Calculated properties

crystal & space group & system & functional & remark & result \\
\hline
RhAl & Pm-3m, no. 221 & Rh-on-Al antisite (Rh_Al) & PBEsol + dilute-defect thermodynamics & not checked against measurements & effective defect formation energy in the stoichiometric compound at low temperature 2.29 eV \\
an O vacancy holding one H in amorphous InGaZnO4 (cooled at 270 K/ps) & - & mean over sites & r2SCAN & a learned potential made the glass; not checked against measurements; in r2SCAN it would probably ionise first at some sites & minimum barrier for a single hop converting M–H to hydroxyl, q = +1 1.27 eV; lowest single-jump barrier, M–H → M′–H, charge +1 1.41 eV \\
amorphous SiO2 with 4.1 OH per 100 Å² of surface & - & reaction O-H* + Ru(cymene)(chd) → O-Ru(cymene)(chd·H)* (Ru(cymene)(chd) = (1,3-cyclohexadiene)(p-cymene)ruthenium) at a full inhibitor layer of (dimethylamino)trimethylsilane (bound by SiMe3(NMe2) + H* → SiC3H9* + C2H7N; 2.8 per nm²), less one molecule per cell,, 10 Pa gas pressure, 1.45 nm² cell & transition-state theory on optB88-vdW//r2SCAN+rVV10 & not checked against measurements; an unconfirmed saddle; one patch of a glass that a learned potential made; the slab has a lower form; with estimated vibrations & Arrhenius activation energy for reaction from the adsorbed state (250 °C) 1.20 eV; log10[k(250 °C)/s⁻¹] for the adsorbed precursor state reacting 0.4; log10 of the back-reaction rate constant in s⁻¹ at 250 °C 9.5; lg(r_f / s⁻¹) per site, reverse reaction excluded, T = 250 °C -3.9 \\
Si2H6(ads) → SiH3SiH2(ads) + H(ads) on C54 TiSi2(111) (Si termination, CH3CH(CH3)O precoverage 4.4 nm⁻²) & - & simulation cell of 1.36 nm² in the surface plane & harmonic transition-state theory on optB88-vdW//rev-vdW-DF2 & the same calculation in rev-vdW-DF2 missed its lab check on clean surfaces' barriers; the layer has a lower arrangement that the search missed; the surface itself rearranges; counts from the reactant's rearranged layer; the top may be too high, as its layer is in a higher form than the reactant's; the search may have missed a lower arrangement of the layer; the barrier may be far too high, as the top wasn't joined to the reactant; no saddle, as the path falls straight to the products; further bonds break past the saddle & common logarithm of the reaction probability per surface collision from the gas phase at 300 °C, layer blocking not included -13.9 \\
gaseous W(PH3) & - & name: (phosphine)tungsten & ωB97M-V without VV10//ωB97X-D3(BJ) & not checked against measurements; a ground state's spin is unsure & mean static electronic polarizability ⟨α⟩ 16.4 Å3 \\
clean copper (111) surface & - & ordered monolayer of the phosphonic acid C4H11O3P (R-PO(OH)2 → RPO3H* + ½ H2, R = butyl), areal density 5.21 nm⁻², 2-molecule supercell & optB88-vdW on rev-vdW-DF2 geometries & this kind of calculation missed its lab check; such changes were mostly too negative; noisy by about 0.05 eV & change in work function after coating (Δφ) -1.03 eV \\
diamond cubic Si & Fd-3m, no. 227 & complex of a substitutional B impurity and Mn at an interstitial site (B_Si–Mn_i), minimum-energy configuration at every charge state & HSE06 & - & change in charged-state formation energy at E_F = VBM, q = +1, hydrostatic ΔV/V = -1.5% -61 meV; change in charged-state formation energy at E_F = VBM, q = +1, hydrostatic ΔV/V = +1.5% 58 meV; E_f(ε) − E_f(0) for charge state q = +1 with E_F at the VBM, biaxial strain ε = -2% in the (001) plane, most favorable orientation -10 meV; E_f(ε) − E_f(0) for charge state q = +1 with E_F at the VBM, biaxial strain ε = +2% in the (001) plane, most favorable orientation 263 meV; formation energy at -1% strain under [110] uniaxial stress relative to the unstrained crystal, charge state +1, energetically most favourable orientation, Fermi level at the valence band maximum 39 meV; formation energy at +1% strain under [110] uniaxial stress relative to the unstrained crystal, charge state +1, energetically most favourable orientation, Fermi level at the valence band maximum 51 meV \\
amorphous Al2O3 with 7.2 OH per nm² & - & full inhibitor layer of chlorotrimethylsilane (bound by SiMe3Cl + H* → SiC3H9* + HCl), 1.11 nm² cell, 2.7 molecules per nm² & r2SCAN+rVV10 & one patch of a glass that a learned potential made; the slab has a lower form & top of the occupied states of the slab on the absolute (vacuum) energy scale -6.35 eV; conduction band minimum of the slab relative to vacuum -2.04 eV \\
Mn atom at the [1-100]-axis symmetric tilt grain boundary on the (11-22) plane of hcp Ru & - & most favorable segregation site, 1 solute per 0.95 nm² & r2SCAN & - & minimum Mn-Ru distance from the solute 2.62 Å; Bader charge of solute Mn 0.72 e; magnetic moment of the Mn solute (Hirshfeld) 3.36 μ_B; V_Voronoi of the Mn solute 14.4 Å3 \\
a free-standing (110) film of 8 cation layers cut from monoclinic (P21/c) HfO2 & - & with 3 HCl taken up on each face per 38 Å² cell & one-shot HSE06 on r2SCAN+rVV10 orbitals and geometries & not checked against measurements; some molecules are loosely bound and turn easily; sensitive to the arrangement of H; the k-mesh can miss a band edge & EA (bulk band edge, higher-vacuum-level surface) 3.79 eV; electron affinity from the bulk CBM at the surface with the lower vacuum level 3.76 eV \\
formation of VH(OH)Cl3 from VOCl3 and H2 via gas-phase addition & - & - & ωB97X-D3(BJ) & - & r(H···H) in the product, broken bond 3.15 Å; MBO of the cleaved H–H bond in the product 0.00; new V–H bond length in the product 1.54 Å; BO_Mayer(V–H) of the new bond in the product 0.86; new H–O bond length in the product 0.97 Å; BO_Mayer(H–O) of the new bond in the product 0.91 \\
gas-phase ion-pair formation e⁻ + GaMeF2 → GaF2⁻ + CH3⁺ + e⁻ & - & - & B2GP-PLYP-D3(BJ)//ωB97X-D3(BJ) & not checked against measurements & thermochemical threshold E_th(0 K) 10.22 eV \\
lone strontium atom on a free-standing one-layer 1T-SnS2 membrane with two S vacancies, one in each face and as near each other as possible & - & - & RPBE on r2SCAN+rVV10 geometries & not checked against measurements; may not be converged & ΔE‡ for passage through the sheet from the most stable site 2.13 eV \\
hydroxylated bixbyite-phase In2O3(111) with 3.4 × 10¹⁴ bridging OH per cm² & - & band of the bend of OH bonded to three In (the higher in wavenumber of 2 such; 3 modes per cell) at the reacting site before the step O-H* + HfCl4 → O-HfCl3* + HCl, lateral cell size 1.8 nm² & rev-vdW-DF2 & not checked against measurements & IR band intensity per simulation cell (electric field along the surface normal) 0.4 km/mol \\
the gas-phase protolysis GeH4 + CH3OH → GeH3OCH3 + H2 & - & - & transition-state theory with Eckart tunneling on PBE0-D3(BJ)//ωB97X-D3(BJ) & the same calculation in ωB97M-V missed its lab check on rates & log10(k_∞/cm³ molecule⁻¹ s⁻¹) at 100 °C -35.6; log10(k_∞/cm³ molecule⁻¹ s⁻¹) at 200 °C -30.8; log10(k_∞/cm³ molecule⁻¹ s⁻¹) at 300 °C -27.6; log10(k_∞/cm³ molecule⁻¹ s⁻¹) at 400 °C -25.3 \\
gaseous RhH2F & - & name: fluorodihydridorhodium & ωB97X-D3(BJ) & a species has a lower, rearranged form & vibrational zero-point energy 0.452 eV \\
H–O bond cleavage in adsorbed OH, leaving H* and O*, on θ-CuAl2(001) with Al termination & - & - & harmonic transition-state theory on r2SCAN+rVV10//rev-vdW-DF2 & the same calculation in rev-vdW-DF2 missed its lab check on barriers & log10(k_f/s⁻¹) at 200 °C 5.1; log10(k_f/s⁻¹) at 300 °C 6.4; log10(k_f/s⁻¹) at 400 °C 7.4; log10(k_rev/s⁻¹) at 300 °C, per site at unit coverages 0.7 \\
NH3 attack on a Si(OH)2F-OSiH3 cluster representing SiO2 with Si–O bond rupture in aqueous medium & - & extra explicit waters: 3, etchant: 1 M, mechanism: associative & ωB97M-V/SMD//B3LYP-D4 & this method missed its lab check & gas-phase electronic contribution to the activation free energy at 25 °C 15.1 kJ/mol; solvation part of ΔG_act (continuum model, T = 25 °C) -1.0 kJ/mol; ΔZPVE term in ΔG‡ (25 °C) 11.0 kJ/mol; finite-temperature enthalpy correction to the Gibbs free energy barrier (without ZPVE) at 25 °C -11.0 kJ/mol; −TΔS‡ at 25 °C 78.6 kJ/mol \\
[SbCl3(OH)2]²⁻ in aqueous solution & - & distorted square-pyramidal environment, total spin 0 & ωB97M-V/SMD//B3LYP-D4 with no outer waters & - & intrinsic atomic orbital partial charge on antimony 1.40 e; average IAO charge per Cl ligand -0.74 e; average OH ligand charge (IAO) -0.58 e; highest IAO charge on any H atom 0.380 e \\
BaRhIn2 & Cmcm, no. 63 & r2SCAN-optimized geometry with lattice parameters a < c < b & r2SCAN & - & product of bulk resistivity and electron mean free path for current along a, with constant mean free path 16.0 ×10⁻¹⁶ Ω m²; ρ₀λ product along b (constant mean free path approximation) 31.5 ×10⁻¹⁶ Ω m²; resistivity–mean free path product for transport along c, constant-λ approximation 18.7 ×10⁻¹⁶ Ω m²; ρλ (constant λ, from direction-averaged σ) 20.3 ×10⁻¹⁶ Ω m² \\
gas-phase dissociation SnCl2(PMe3)⁺ → SnCl(PMe3)⁺ + Cl & - & - & ωB97M-V//ωB97X-D3(BJ) & not checked against measurements & dissociation energy D_0 2.02 eV \\
amorphous In-Ga-Zn oxide (In:Ga:Zn = 4:1:1) & - & O atom (bonded to 2 In, 1 Ga and 1 Zn; 3.90 Å from the defect) at interstitial H (charge -1; as H on metal; nearest metals In at 1.8 Å, In at 2.5 Å, In at 2.9 Å, Zn at 3.3 Å and Zn at 3.5 Å) & HSE06 on r2SCAN geometries & such values missed their lab check; a learned potential made the glass; usually not the lowest form at this charge; includes a lasting rearrangement of the glass & ¹⁷O quadrupole coupling C_Q (eQV_zz/h) -2.15 MHz \\
gaseous IrFCl3 & - & name: trichlorofluoroiridium & r2SCAN-D4//ωB97X-D3(BJ) & not checked against measurements; includes a large, rough spin-orbit shift; an electronic state is unsure & vertical ionization potential 10.30 eV \\
amorphous InGaZnO_x (In/Ga/Zn molar ratio 3/1/2) & - & O atom (neighbours Zn at 1.86 Å (which has 4 O), Zn at 1.90 Å (4 O), In at 2.07 Å (5 O); 3.94 Å from the defect) at an O vacancy holding two H (charge 0; as two H on metals; the missing O was bonded to 1 In, 1 Ga and 2 Zn; nearest metals Zn at 1.9 Å, Ga at 1.9 Å, Zn at 2.2 Å, In at 2.8 Å and Ga at 3.4 Å) & r2SCAN & not checked against measurements; a learned potential made the glass; with the core hole its sign may differ & O 1s binding energy shift without final-state effects, relative to the O average in the defect-free film -0.70 eV; O 1s BE shift (initial state only, same atom, defective minus pristine) -0.97 eV \\